First-principles data

- CuAgSb2 in Pm: RPA@r²SCAN (remark: doubtful: it includes the strain energy of another functional's geometry) energy of mixing ΔE_mix (reference states: AgSb and CuSb, both in space group Cmcm) 27.60 meV atom⁻¹
- CuAg3Sb4 in Cm: r²SCAN (remark: doubtful: it includes the strain energy of another functional's geometry) energy of mixing ΔE_mix (reference states: AgSb and CuSb, both in space group Cmcm) 13.63 meV atom⁻¹